- Ti$_{7}$La$_{4}$Pb$_{4}$O$_{24}$($\bar{1}$11) (No. 1): r²SCAN surface energy 0.95 J/m2
- Co$_{2}$P (No. 225), spin-orbit: if heavy: r²SCAN phonon-limited resistivity at 300 K along the best direction in r2SCAN, with any correction for spin-orbit coupling 4.59 μΩ cm, ratio of the highest to the lowest resistivity by direction in r2SCAN, with any correction for spin-orbit coupling 1.00, phonon-limited resistivity at 77 K by Ziman's formula in r2SCAN, with any correction for spin-orbit coupling 0.41 μΩ cm, rise of the phonon-limited resistivity with temperature at 300 K in r2SCAN, with any correction for spin-orbit coupling 0.407 % per K, Drude lifetime of the electrons at 300 K in r2SCAN, with any correction for spin-orbit coupling 30.0 fs, plasma energy in r2SCAN, with any correction for spin-orbit coupling 5.96 eV
- CuSbTe$_{2}$ (No. 156): r²SCAN density 6.41 g/cm³, energy above competing phases 34 meV/atom, cohesive energy 2.82 eV/atom
- SrBaSi (No. 62), temperature: 300: Boltzmann equation in r²SCAN mean lattice thermal conductivity in r2SCAN at 300 K 1.25 W/(m K), lattice thermal conductivity in its worst direction at 300 K by the Boltzmann equation in r2SCAN 1.09 W/(m K), ratio of the best direction's lattice thermal conductivity to the worst's at 300 K by the Boltzmann equation in r2SCAN 1.25, mean width of the phonons, as a share of their frequency, at 300 K by the Boltzmann equation in r2SCAN 2.19 %, share of the lattice thermal conductivity that is tunnelling between modes at 300 K by the Boltzmann equation in r2SCAN 8.10 %
- PtRhSb (No. 62): r²SCAN+rVV10 bulk modulus 182 GPa
- HgBi$_{3}$Ba$_{4}$O$_{12}$ (No. 167): r²SCAN+rVV10, for the best-conducting or the mean polarisation photon energy at which transitions between bands give an ε2 of 1 for the best-conducting or the mean polarisation 0.90 eV, energy of the lowest plasmon for the best-conducting or the mean polarisation 1.07 eV
- BHF$_{2}$ (No. 63): HSE06+D3 volume 15.2 Å³/atom
- TiMgLi$_{2}$O$_{4}$ (No. 7): r²SCAN, for one domain at 0 K size of the longitudinal piezoelectric coefficient d along c 32.7 pC/N
- Pd$_{3}$CuO$_{4}$ (No. 65): HSE theoretical least direct gap 1.45 eV
- Rb4Zn6Ga4SnSb12 (I-43m), temperature: 600, bands: hse06, carriers: holes, doping: 19: AMSET without the carriers' screening of phonons (r²SCAN's bands fitted to HSE06's, with spin-orbit coupling) mobility of holes at 600 K by AMSET 36 cm²/(V s), mobility of holes at 600 K by AMSET along the second-best axis 36 cm²/(V s), share of polar phonons in the pure crystal's scattering of holes at 600 K 86 %, rate at which polar phonons scatter holes in the pure crystal at 600 K 43.9 per ps, mobility with 10¹⁹ holes per cm³ at 600 K by AMSET 29 cm²/(V s), conductivity with 10¹⁹ holes per cm³ at 600 K by AMSET 46 S/cm
- TlAgTe2 (I-42d): r²SCAN, intrinsic part, bands filled at 300 K spin Hall conductivity in r2SCAN 17 ħ/e S/cm, spin Hall conductivity in r2SCAN with the spin along its own flow 1 ħ/e S/cm
- GeSbTe (P-3m1): r²SCAN+rVV10 density 6.19 g/cm³, energy above competing phases 55 meV/atom, cohesive energy 3.14 eV/atom, states at Fermi level 0.15 per eV per atom
- CuSrBSe$_{3}$ (No. 176): HSE static permittivity 7.5
- CrB2 (R-3m), (10-14) surface: r²SCAN surface energy 2.49 J/m2
- Y3CH (C2/m): r²SCAN shear modulus 31 GPa, Young's modulus 80 GPa
- MoZr$_{2}$N$_{2}$ (No. 129): r²SCAN energy of formation -1.55 eV/atom
- chalcopyrite BeGeN$_{2}$: r²SCAN+rVV10 density 4.98 g/cm³, energy above competing phases -169 meV/atom, cohesive energy 5.21 eV/atom
- ordered Ga$_{1.25}$Al$_{0.75}$Se$_{3}$ (No. 160): r²SCAN+rVV10 shear modulus 23 GPa, Young's modulus 57 GPa
- WBe$_{3}$N$_{4}$ (No. 215), temperature: 300: Boltzmann equation in PET-MAD, on a structure that the potential relaxed and DFT didn't share of the lattice thermal conductivity that is tunnelling between modes at 300 K by the Boltzmann equation in a learned potential 0.72 %, share of the heat-carrying phonons' scattering that is by four-phonon collisions at 300 K by the Boltzmann equation in a learned potential 3.7 %, free path beyond which half of the heat is carried at 300 K by the Boltzmann equation in a learned potential 154.1 nm, lattice thermal conductivity along a at 300 K by the Boltzmann equation in a learned potential 57.94 W/(m K), lattice thermal conductivity along b at 300 K by the Boltzmann equation in a learned potential 57.94 W/(m K), lattice thermal conductivity along c at 300 K by the Boltzmann equation in a learned potential 57.94 W/(m K)
- CaSn4Te5 (P4/nmm): HSE theoretical band gap 0.49 eV
- Ni$_{3}$Cs$_{6}$As$_{2}$P$_{4}$ (No. 63): r²SCAN shear modulus 11 GPa, Young's modulus 28 GPa
- BiNaS$_{2}$(21$\bar{3}$4) (No. 166): r²SCAN surface energy 0.38 J/m2
- YScSe2 (R-3m): GGA-PBEsol net moment 0.00 μB/atom
- Au$_{4}$AgI$_{4}$Br (No. 24): HSEsol energy of formation -0.12 eV/atom